Q: What does BEEF-vdW give for Ba2Au7Sn (P-4m2)?
A: The electronic DOS in a window of about ±0.4 eV centered on the Fermi energy is 0.362 states/eV per atom.

Task: estimate the vdW-DF2 result for a Ga_In center in tetragonal InPd₂Th₂ (P4/mbm) (substitution level 1/6).
Answer: electronic DOS in a window of about ±0.4 eV centered on the Fermi energy 0.728 states/eV per atom

Task: estimate the HSE06 hybrid DFT result for Nb substituting for W (15-fold site) in W3CoB3 (Cmcm) (1 in 18).
Answer: electronic DOS in a window of about ±0.4 eV centered on the Fermi energy 0.322 states/eV per atom

Task: estimate the r2SCAN meta-GGA result for an Au_Co center in cubic CoMn₂Ge (F4̄3m) (substitution level 1/8) (remark: doubtful: the cells may be in different spin or electronic states, so their differences needn't come from the stated change).
Answer: electronic DOS in a window of about ±0.4 eV centered on the Fermi energy 0.513 states/eV per atom, spin polarization ratio near the Fermi energy -15.05 %, total spin magnetic moment of the cell 55.27 μ_B and highest spin moment of any atom 3.785 μ_B

Q: What does DFT-LDA give for monoclinic Sn₈AuPd (P2/c)?
A: The electronic DOS in a window of about ±0.4 eV centered on the Fermi energy is 0.404 states/eV per atom.

Task: estimate the r2SCAN meta-GGA result for a Hg_Ga center (5-fold site) in hexagonal Ga₆Pt₄Ca (P6̄m2) (substitution level 1/18).
Answer: electronic DOS in a window of about ±0.4 eV centered on the Fermi energy 0.351 states/eV per atom

Task: estimate the GGA-PBEsol result for La3Ag2Al7 (R-3m).
Answer: electronic DOS in a window of about ±0.4 eV centered on the Fermi energy 0.428 states/eV per atom

Q: What does DFT-LDA give for BaAg2 (Cmmm) (remark: doubtful)?
A: The electronic DOS in a window of about ±0.4 eV centered on the Fermi energy is 0.393 states/eV per atom.

Q: What does HSE06 hybrid DFT give for Sc substituting for Ta in A15 Ta3Au (Pm-3n) (16.7% Sc)?
A: The electronic DOS in a window of about ±0.4 eV centered on the Fermi energy is 0.637 states/eV per atom.

Task: estimate the LAK result for a neutral Bi interstitial in Y4Bi3 (I-43d) (28-atom cell).
Answer: electronic DOS in a window of about ±0.4 eV centered on the Fermi energy 0.749 states/eV per atom

Q: What does GAM give for cubic Laves phase Cr₂Ta?
A: The electronic DOS in a window of about ±0.4 eV centered on the Fermi energy is 1.065 states/eV per atom.

Q: What does mBEEF give for TiNb2AlC3 (R3m)?
A: The electronic DOS in a window of about ±0.4 eV centered on the Fermi energy is 0.426 states/eV per atom.

Task: estimate the DFT-LDA result for monoclinic In₂Ba₃As₄ (C2/m).
Answer: electronic DOS in a window of about ±0.4 eV centered on the Fermi energy 0.110 states/eV per atom

Q: What does r2SCAN meta-GGA give for a V_Ga⁰ center in trigonal Ga₃Mg₆Ba₂ (P31m) (33-atom supercell)?
A: The electronic DOS in a window of about ±0.4 eV centered on the Fermi energy is 0.605 states/eV per atom.

Q: What does WC give for a Zn_Ni center in rhombohedral Sn₄AuNi₂ (R3̄m) (substitution level 1/8)?
A: The electronic DOS in a window of about ±0.4 eV centered on the Fermi energy is 0.395 states/eV per atom.

Q: What does HSEsol give for Ca2Ir3AuGe4 (P-4m2)?
A: The electronic DOS in a window of about ±0.4 eV centered on the Fermi energy is 0.463 states/eV per atom.